Calculated properties

compound & symmetry & functional & Fe–neighbour distance averaged over the 12 closest atoms [Å] & Ru–neighbour distance averaged over the 12 closest atoms [Å] \\
\hline
Fe2RuCo3Ni6 & Cm & PBEsol & 2.481 & 2.487 \\
Co3FeNi6Ru2 & Cm, No. 8 & PBEsol & 2.510 & 2.517 \\